DFT results

At the r2SCAN+rVV10 level, amorphous silicon zinc oxide (Zn/(Si+Zn) = 0.05) (remark: a learned potential made the glass; this method failed its lab check; its conductivities tend to be low) shows a vibrational thermal conductivity at 600 K in the Allen–Feldman model of 1.10 W/(m·K).
At the r2SCAN+rVV10 level, amorphous Ge23Sb23Se29Te25 (remark: a learned potential made the glass; this method failed its lab check; its conductivities tend to be low) shows a vibrational thermal conductivity at 100 K in the Allen–Feldman model of 0.142 W/(m·K), a vibrational thermal conductivity at 150 K in the Allen–Feldman model of 0.148 W/(m·K), a vibrational thermal conductivity at 200 K in the Allen–Feldman model of 0.151 W/(m·K), a vibrational thermal conductivity at 250 K in the Allen–Feldman model of 0.152 W/(m·K), a vibrational thermal conductivity at 400 K in the Allen–Feldman model of 0.154 W/(m·K) and a vibrational thermal conductivity at 500 K in the Allen–Feldman model of 0.154 W/(m·K).
At the r2SCAN+rVV10 level, a-Ge–Te (18 at.% Ge and 82 at.% Te) (remark: a learned potential made the glass; this method failed its lab check; its conductivities tend to be low) shows a vibrational thermal conductivity at 100 K in the Allen–Feldman model of 0.121 W/(m·K), a vibrational thermal conductivity at 150 K in the Allen–Feldman model of 0.124 W/(m·K), a vibrational thermal conductivity at 200 K in the Allen–Feldman model of 0.126 W/(m·K), a vibrational thermal conductivity at 250 K in the Allen–Feldman model of 0.126 W/(m·K), a vibrational thermal conductivity at 400 K in the Allen–Feldman model of 0.127 W/(m·K) and a vibrational thermal conductivity at 500 K in the Allen–Feldman model of 0.127 W/(m·K).
At the r2SCAN+rVV10 level, a-Ge–Si–Sb–Te (24 at.% Ge, 16 at.% Si, 15 at.% Sb and 45 at.% Te) (remark: a learned potential made the glass; this method failed its lab check; its conductivities tend to be low) shows a vibrational thermal conductivity at 600 K in the Allen–Feldman model of 0.146 W/(m·K).
At the r2SCAN+rVV10 level, a-Ge–Te–S (30 at.% Ge, 21 at.% Te and 49 at.% S) (remark: a learned potential made the glass; this method failed its lab check; its conductivities tend to be low) shows a vibrational thermal conductivity at 100 K in the Allen–Feldman model of 0.134 W/(m·K), a vibrational thermal conductivity at 150 K in the Allen–Feldman model of 0.148 W/(m·K), a vibrational thermal conductivity at 200 K in the Allen–Feldman model of 0.155 W/(m·K), a vibrational thermal conductivity at 250 K in the Allen–Feldman model of 0.160 W/(m·K), a vibrational thermal conductivity at 400 K in the Allen–Feldman model of 0.165 W/(m·K) and a vibrational thermal conductivity at 500 K in the Allen–Feldman model of 0.167 W/(m·K).
According to r2SCAN+rVV10, a-SiMgSrOx (Si:Mg:Sr = 53:31:16) (remark: a learned potential made the glass; this method failed its lab check; its conductivities tend to be low) has a vibrational thermal conductivity at 100 K in the Allen–Feldman model of 0.423 W/(m·K), a vibrational thermal conductivity at 150 K in the Allen–Feldman model of 0.588 W/(m·K), a vibrational thermal conductivity at 200 K in the Allen–Feldman model of 0.699 W/(m·K), a vibrational thermal conductivity at 250 K in the Allen–Feldman model of 0.776 W/(m·K), a vibrational thermal conductivity at 400 K in the Allen–Feldman model of 0.907 W/(m·K) and a vibrational thermal conductivity at 500 K in the Allen–Feldman model of 0.951 W/(m·K).
According to r2SCAN+rVV10, a-B₀.₈₈₄N₀.₁₁₆:H (31 at.% H, 1.175 g/cm3) (remark: a learned potential made the glass; this method failed its lab check; its conductivities tend to be low) has a vibrational thermal conductivity at 600 K in the Allen–Feldman model of 0.474 W/(m·K).
According to r2SCAN+rVV10, a-Si:H (35 at.% H, 2.146 g/cm3) (remark: a learned potential made the glass; this method failed its lab check; its conductivities tend to be low) has a vibrational thermal conductivity at 100 K in the Allen–Feldman model of 0.337 W/(m·K), a vibrational thermal conductivity at 150 K in the Allen–Feldman model of 0.430 W/(m·K), a vibrational thermal conductivity at 200 K in the Allen–Feldman model of 0.489 W/(m·K), a vibrational thermal conductivity at 250 K in the Allen–Feldman model of 0.527 W/(m·K), a vibrational thermal conductivity at 400 K in the Allen–Feldman model of 0.583 W/(m·K) and a vibrational thermal conductivity at 500 K in the Allen–Feldman model of 0.600 W/(m·K).
According to r2SCAN+rVV10, a-HfTiAlZrOx (Hf:Ti:Al:Zr = 71:14:9:6) (remark: a learned potential made the glass; this method failed its lab check; its conductivities tend to be low) has a vibrational thermal conductivity at 600 K in the Allen–Feldman model of 1.03 W/(m·K).
According to r2SCAN+rVV10, a-YSiAlOx (Y:Si:Al = 39:33:28) (remark: a learned potential made the glass; this method failed its lab check; its conductivities tend to be low) has a vibrational thermal conductivity at 600 K in the Allen–Feldman model of 0.985 W/(m·K).
According to r2SCAN+rVV10, a-C:H (27 at.% H, 2.521 g/cm3) (remark: a learned potential made the glass; the glass is under strong stress; this method failed its lab check; its conductivities tend to be low) has a vibrational thermal conductivity at 600 K in the Allen–Feldman model of 2.45 W/(m·K).
At the r2SCAN+rVV10 level, a-ZnInZrOx (Zn:In:Zr = 64:22:14) (remark: a learned potential made the glass; this method failed its lab check; its conductivities tend to be low) shows a vibrational thermal conductivity at 100 K in the Allen–Feldman model of 0.486 W/(m·K), a vibrational thermal conductivity at 150 K in the Allen–Feldman model of 0.636 W/(m·K), a vibrational thermal conductivity at 200 K in the Allen–Feldman model of 0.736 W/(m·K), a vibrational thermal conductivity at 250 K in the Allen–Feldman model of 0.804 W/(m·K), a vibrational thermal conductivity at 400 K in the Allen–Feldman model of 0.905 W/(m·K) and a vibrational thermal conductivity at 500 K in the Allen–Feldman model of 0.934 W/(m·K).
According to r2SCAN+rVV10, amorphous Al88Ti12 oxide (remark: a learned potential made the glass; this method failed its lab check; its conductivities tend to be low) has a vibrational thermal conductivity at 600 K in the Allen–Feldman model of 1.89 W/(m·K).
According to r2SCAN+rVV10, a-B₀.₈₀₈N₀.₁₉₂:H (27 at.% H, 2.428 g/cm3) (remark: a learned potential made the glass; the glass is under strong stress; the alloy has partly unmixed; this method failed its lab check; its conductivities tend to be low) has a vibrational thermal conductivity at 100 K in the Allen–Feldman model of 0.439 W/(m·K), a vibrational thermal conductivity at 150 K in the Allen–Feldman model of 0.767 W/(m·K), a vibrational thermal conductivity at 200 K in the Allen–Feldman model of 1.06 W/(m·K), a vibrational thermal conductivity at 250 K in the Allen–Feldman model of 1.30 W/(m·K), a vibrational thermal conductivity at 400 K in the Allen–Feldman model of 1.78 W/(m·K) and a vibrational thermal conductivity at 500 K in the Allen–Feldman model of 1.95 W/(m·K).
According to r2SCAN+rVV10, amorphous aluminum silicon titanium oxide (Si/(Al+Si+Ti) = 0.16, Ti/(Al+Si+Ti) = 0.05) (remark: a learned potential made the glass; this method failed its lab check; its conductivities tend to be low) has a vibrational thermal conductivity at 600 K in the Allen–Feldman model of 1.68 W/(m·K).
At the r2SCAN+rVV10 level, amorphous In92Sn8 oxide (remark: a learned potential made the glass; this method failed its lab check; its conductivities tend to be low) shows a vibrational thermal conductivity at 100 K in the Allen–Feldman model of 0.461 W/(m·K), a vibrational thermal conductivity at 150 K in the Allen–Feldman model of 0.606 W/(m·K), a vibrational thermal conductivity at 200 K in the Allen–Feldman model of 0.705 W/(m·K), a vibrational thermal conductivity at 250 K in the Allen–Feldman model of 0.772 W/(m·K), a vibrational thermal conductivity at 400 K in the Allen–Feldman model of 0.872 W/(m·K) and a vibrational thermal conductivity at 500 K in the Allen–Feldman model of 0.901 W/(m·K).
According to r2SCAN+rVV10, amorphous Hf36Al33Si31 oxide (remark: a learned potential made the glass; this method failed its lab check; its conductivities tend to be low) has a vibrational thermal conductivity at 100 K in the Allen–Feldman model of 0.344 W/(m·K), a vibrational thermal conductivity at 150 K in the Allen–Feldman model of 0.490 W/(m·K), a vibrational thermal conductivity at 200 K in the Allen–Feldman model of 0.599 W/(m·K), a vibrational thermal conductivity at 250 K in the Allen–Feldman model of 0.681 W/(m·K), a vibrational thermal conductivity at 400 K in the Allen–Feldman model of 0.825 W/(m·K) and a vibrational thermal conductivity at 500 K in the Allen–Feldman model of 0.874 W/(m·K).
According to r2SCAN+rVV10, amorphous Ga57In43 oxide (remark: a learned potential made the glass; this method failed its lab check; its conductivities tend to be low) has a vibrational thermal conductivity at 600 K in the Allen–Feldman model of 0.936 W/(m·K).
At the r2SCAN+rVV10 level, amorphous hafnium silicon oxide (Hf₀.₆₈Si₀.₃₂O₂) (remark: a learned potential made the glass; this method failed its lab check; its conductivities tend to be low) shows a vibrational thermal conductivity at 600 K in the Allen–Feldman model of 0.818 W/(m·K).
According to r2SCAN+rVV10, a-Ge–Sb–Te (13 at.% Ge, 8 at.% Sb and 79 at.% Te) (remark: a learned potential made the glass; this method failed its lab check; its conductivities tend to be low) has a vibrational thermal conductivity at 600 K in the Allen–Feldman model of 0.137 W/(m·K).
At the r2SCAN+rVV10 level, amorphous Hf60Ba35Sc5 oxide (remark: a learned potential made the glass; this method failed its lab check; its conductivities tend to be low) shows a vibrational thermal conductivity at 600 K in the Allen–Feldman model of 0.687 W/(m·K).
According to r2SCAN+rVV10, a-Si-Y-Al-O-N (cation ratio Si:Y:Al = 72:21:7, N/(N+O) = 0.72) (remark: a learned potential made the glass; this method failed its lab check; its conductivities tend to be low) has a vibrational thermal conductivity at 600 K in the Allen–Feldman model of 1.23 W/(m·K).
At the r2SCAN+rVV10 level, amorphous Sb39S34Se27 (remark: a learned potential made the glass; this method failed its lab check; its conductivities tend to be low) shows a vibrational thermal conductivity at 600 K in the Allen–Feldman model of 0.184 W/(m·K).
At the r2SCAN+rVV10 level, a-Ge–Te (38 at.% Ge and 62 at.% Te) (remark: a learned potential made the glass; this method failed its lab check; its conductivities tend to be low) shows a vibrational thermal conductivity at 600 K in the Allen–Feldman model of 0.145 W/(m·K).